Within GW (G0W0 from r2SCAN), orthorhombic Al3Ga2PAs4 (space group Imm2, orthorhombic) is found to have a theoretical bandgap energy of 2.09 eV.
cubic GaPt (space group Pm-3m, cubic) was studied in vdW-DF2, where its theoretical bandgap energy equals 0.00 eV. In the lab, GaPt (B20, P213) shows a band gap of 0 eV (a metal, no gap).